DFT results

With DD-PBE0, we obtain for a water molecule taken up intact or as two OH groups by an amorphous oxide of indium, gallium and zinc in the atomic ratio 5:1:6 (at a site beside a void where it rests at charge 0 as two hydroxyls, with O bonded to In at 2.16 Å, In at 2.23 Å, Zn at 2.42 Å, and O bonded to In at 2.17 Å, Zn at 2.19 Å, In at 2.25 Å, Fermi level at the conduction band minimum, against water vapour) (remark: a learned potential made the glass; not checked against measurements, and a related check on crystals missed; without dispersion; one site in one model) an energy required to form the defect in charge state 0 of -0.78 eV.
Calculations on CH3N(C)CH3 on the mixed aluminum/rhodium-terminated RhAl (110) surface with rev-vdW-DF2 (remark: this method missed its lab check) yield a formation energy w.r.t. CH4(g) + NH3(g) + H2(g) of 2.77 eV.
With optB88-vdW//rev-vdW-DF2, we obtain for SiI3 on Cu(111) (remark: the same calculation in rev-vdW-DF2 missed its lab check; some starts fell apart, so it may be short-lived) a formation energy w.r.t. HI(g) + SiH4(g) + H2(g) of -3.78 eV.
Calculations on CHCHCHCHCHC adsorbed on the Al-terminated (110) surface of γ-TiAl with RPBE//rev-vdW-DF2 (remark: the same calculation in rev-vdW-DF2 missed its lab check) yield a ΔE_form (ref. CH4(g) and H2(g)) of 8.37 eV.
With DD-PBE0, we obtain for a substitutional chlorine impurity (Cl_O) in amorphous InGaZnO4 prepared by melt quenching at 3 K/ps (at an O site originally bonded to Ga at 1.84 Å, In at 2.06 Å, In at 2.12 Å, Fermi level at the conduction band minimum, against ½Cl2 and ½O2) (remark: a learned potential made the glass; not checked against measurements; one site in one model) an energy required to form the defect in charge state +1 of 2.75 eV.
Calculations on SiHCl2* on Si-terminated C54-TiSi2(111) precovered by Cl* at 10.3 nm⁻² (1.36 nm² cell) with r2SCAN+rVV10//rev-vdW-DF2 (remark: the same calculation in rev-vdW-DF2 missed its lab check on clean surfaces; the surface itself rearranges; the layer rearranges into a higher form than its reference, and a lower one may exist; an adsorbed state may be short-lived; the layer has a lower arrangement that the search missed; may include a further rebuilding of the surface) yield a formation energy w.r.t. HCl(g) + SiH4(g) + H2(g) of -1.82 eV and a ΔE_ads relative to the clean surface (positive = weaker adsorption) of 0.48 eV.
With HSE06, we obtain for interstitial H near the interface of SiO2 on Si0.75Ge0.25(110) strained to Si (8.5 Å into the Si0.75Ge0.25 from interface 2, bonded to 2 Si at charge +1, bonded to 1 Si at charge -1, Fermi level at the VBM of Si0.75Ge0.25, against H2 molecules) (remark: one site in one model; not checked against measurements) a formation energy of the +1 charge state of 1.09 eV, a formation energy of the 0 charge state of 1.80 eV and a formation energy of the -1 charge state of 2.03 eV.
With HISS, we obtain for N2 as a molecular interstitial in an amorphous oxide with cation composition In:Zn = 1:1 (at a site beside a void where it rests at charge 0 as an N2 molecule, with N bonded to Zn at 2.22 Å, and N bonded to no metal, Fermi level at the conduction band minimum, against N2 gas) (remark: a learned potential made the glass; not checked against measurements; without dispersion; one site in one model) an energy required to form the defect in charge state 0 of 1.62 eV.
With rev-vdW-DF2, we obtain for atomic Si adsorbed on Si-terminated MnP-type RhSi(011) (axes b < a < c) (remark: this method missed its lab check) a ΔE_form (ref. SiH4(g) and H2(g)) of -0.57 eV.
With DD-PBE0, we obtain for N on O's site in amorphous Ga-Zn oxide (Ga:Zn = 1:1) (at an O site originally bonded to Ga at 1.83 Å, Ga at 1.88 Å, Zn at 1.99 Å, Fermi level at the conduction band minimum, against ½N2 and ½O2) (remark: a learned potential made the glass; not checked against measurements, and a related check on crystals missed; a single hole may be bound too weakly; one site in one model) an energy required to form the defect in charge state 0 of 4.35 eV.
With HISS, we obtain for oxygen interstitial (O_i) in a-In-Ga-Zn-O with In:Ga:Zn = 3:1:1 (at a site where it rests at charge 0 as a peroxide ion, with O bonded to Ga at 1.97 Å, In at 2.19 Å, and O bonded to Zn at 2.01 Å, In at 2.20 Å, Fermi level at the conduction band minimum, against ½O2) (remark: a learned potential made the glass; not checked against measurements, and a related check on crystals missed; a single hole may be bound too weakly; one site in one model; a lower form of another sort isn't counted) an energy required to form the defect in charge state -1 of 0.83 eV.
With RPBE//rev-vdW-DF2, we obtain for atomic O adsorbed on Rh(111) precovered with 4.0 Cl per nm² (1.01 nm² cell) (remark: the same calculation in rev-vdW-DF2 missed its lab check on clean surfaces) a ΔE_form (ref. H2O(g) and H2(g)) of 0.98 eV and a ΔE_ads relative to the clean surface (positive = weaker adsorption) of 0.37 eV.